Computed values

r2SCAN predicts that RaPbW2O8 [I-4, #82] has an electronic permittivity by r2SCAN of 3.84.
r2SCAN predicts that K3Cd16 [P4/nnc, #126] (wavelength: 800, thickness: 10) has a yellowness b* of -2, a chroma C* of 4, a share of sunlight that a flat surface absorbs of 32 %, a transmittance of daylight through a film 10 nm thick of 20 %, a width of the hyperbolic range of photon energy of 0.00 eV and a contrast of the reflectance between polarisations at 800 nm of 17 points.
r2SCAN+rVV10 predicts that scheelite lithium yttrium tetrafluoride has a static dielectric constant of 7.7.
HSE06 predicts that Na2InAlTe4 [I-4] has a calculated least direct gap of 2.54 eV.
r2SCAN gives Nb2O5 (diniobium pentoxide) [C2, #5] an electronic permittivity of 4.83, a lowest optical vibration of 65 cm⁻¹, a highest vibration at Γ, with the longitudinal shift of 1007 cm⁻¹, a largest principal refractive index of 2.27 and a largest principal Born charge of Nb of 9.40 e.
r2SCAN, averaged at 300 K predicts that Mg2P2Se6 [R-3, #148] has a mean hole mass of 1.03 mₑ.
Boltzmann equation in PET-OMAD, on a structure that the potential relaxed and DFT didn't predicts that CsKPdAs2 [Cmcm, #63] (temperature: 300) has a mean lattice thermal conductivity at 300 K by the Boltzmann equation in a learned potential of 0.66 W/(m K), a lattice thermal conductivity in its best direction at 300 K by the Boltzmann equation in a learned potential of 0.76 W/(m K), a lattice thermal conductivity in its worst direction at 300 K by the Boltzmann equation in a learned potential of 0.57 W/(m K), a ratio of the best direction's lattice thermal conductivity to the worst's at 300 K by the Boltzmann equation in a learned potential of 1.32, a mean lattice thermal conductivity with one isotope of each element at 300 K by the Boltzmann equation in a learned potential of 0.67 W/(m K) and a mean width of the phonons, as a share of their frequency, at 300 K by the Boltzmann equation in a learned potential of 3.9 %.
r2SCAN+rVV10 predicts that TaNCl [P2_1/m, #11] has a formation energy of -1.44 eV/atom.
r2SCAN predicts that TaVC2 [P6_3/mmc, #194] has a density of 10.61 g/cm³, an energy above competing phases of 148 meV/atom, a cohesive energy of 7.46 eV/atom and a states at Fermi level of 0.39 per eV per atom.
PBEsol predicts that Sr4NiAu [Pmc2_1, #26] (wavelength: 633, thickness: 10) has a contrast of the reflectance between polarisations at 633 nm of 6 points, a mean absorption of a small sphere in water from 400 to 700 nm of 40.6 μm² per μm³, a mean absorption of a small sphere in water from 700 to 1350 nm of 8.0 μm² per μm³ and a mean ε2 of the transitions between bands from 800 to 2500 nm of 29.5.
Boltzmann equation in PET-MAD, on a structure that the potential relaxed and DFT didn't gives BaSc2Si2O8 [R-3, #148] (temperature: 300) a mean lattice thermal conductivity at 300 K by the Boltzmann equation in a learned potential of 1.96 W/(m K), a lattice thermal conductivity in its best direction at 300 K by the Boltzmann equation in a learned potential of 2.55 W/(m K), a lattice thermal conductivity in its worst direction at 300 K by the Boltzmann equation in a learned potential of 0.78 W/(m K), a ratio of the best direction's lattice thermal conductivity to the worst's at 300 K by the Boltzmann equation in a learned potential of 3.27, a mean lattice thermal conductivity with one isotope of each element at 300 K by the Boltzmann equation in a learned potential of 1.97 W/(m K) and a mean width of the phonons, as a share of their frequency, at 300 K by the Boltzmann equation in a learned potential of 4.5 %.
r2SCAN predicts that Na3Cu3N2 [R32, #155] has a formation energy of 0.01 eV/atom.
r2SCAN+U predicts that SrCo2O4 [P21/m] has a density of 5.57 g/cm³ and an energy above competing phases of -30 meV/atom.
strained cells' levels (r2SCAN, without spin-orbit coupling) gives Na3Sc7S12 [C2/m, #12] (temperature: 300, bands: hse06, carriers: holes, doping: 19) a holes' deformation potential of 2.4 eV.
r2SCAN+rVV10 predicts that Sc2SbO2 [I4/mmm, #139] has a formation energy of -2.85 eV/atom.
PBEsol, at 300 K with vibrations gives Zr5CdPb3 [P6_3/mcm, #193] a volume at 300 K with vibrations by PBEsol of 22.28 Å³ per atom.